DFT results

According to LAK on r²SCAN geometries, an O atom (bonded to 2 In and 2 Zn; 3.95 Å from the defect) at interstitial H (charge -1; as a hydroxyl; nearest metals Zn at 2.1 Å, Ga at 2.4 Å, In at 2.5 Å, Zn at 2.6 Å and Zn at 2.7 Å) in amorphous InGaZnO₄ (a-InGaZnO₄) (remark: such values missed their lab check; a learned potential made the glass; metals trap two of the electrons, and in HSE06 such forms are almost never as stable as charge +1; includes a lasting rearrangement of the glass) has a ¹⁷O QCC (C_Q) of 2.43 MHz.